DFT results

Within r²SCAN, FrTlCuF6 (francium thallium copper fluoride) (space group Imma) is found to have a volume of 17.9 Å³/atom. Na4Ho3TmSe8 (sodium holmium thulium selenide) (space group R-3m) was studied in r2SCAN+rVV10, where its volume equals 24.7 Å³/atom. C28H38Cl2Cu2N2P2PtS2 (space group P-1) was studied in r2SCAN+rVV10, where its volume equals 10.6 Å³/atom. Mg4In3Ga3 (space group I-43d) was studied in r²SCAN, where its volume equals 21.9 Å³/atom. Within r2SCAN+rVV10, ZnGaCl4 (space group P-1) is found to have a volume of 25.7 Å³/atom. the Cr-Co-Ir compound CrCoIr2 (space group Cmcm) was studied in r²SCAN, where its volume equals 13.1 Å³/atom. Within r²SCAN, Hf4GeSe5 (space group C2/m) is found to have a volume of 23.2 Å³/atom. the Ta-Pt-Zn compound TaPt2Zn2 (space group Cmmm) was studied in r²SCAN, where its volume equals 14.9 Å³/atom. Sr4SiAs4 (space group P-43n) was studied in r2SCAN+rVV10, where its volume equals 28.5 Å³/atom. Within r²SCAN, the Sr-Sc-Pt-Ga compound SrScPt2Ga (space group I-4m2) is found to have a volume of 21.2 Å³/atom. Within r²SCAN, V2Pt9Al (space group P4/mmm) is found to have a volume of 14.8 Å³/atom. Mo3PtN (molybdenum platinum nitride) (space group Pm-3m) was studied in r²SCAN, where its volume equals 13.6 Å³/atom.